{"formula": "amorphous Al2O3 with 7.2 OH/nm²", "case": "full inhibitor layer of imidazole (bound by imidazole → imidazole*), 1.8 molecules per nm² in a 1.11 nm² surface cell", "xc": "r2SCAN+rVV10", "remark": "one more molecule would fit; one patch of a glass that a learned potential made; the slab has a lower form", "mean length of the N-Al bonds to the surface [Å]": 2.07, "mean Bader charge of a molecule's largest adsorbed fragment [e]": 0.01, "change in the cell's dipole moment from the uninhibited surface (positive if its positive end points outward) [e Å]": 1.17}